Calculated properties

LDA predicts that a (010) slab of monoclinic PbSnSSe in Cm (4.2-Å-thick slab) has an electron affinity of 4.07 eV.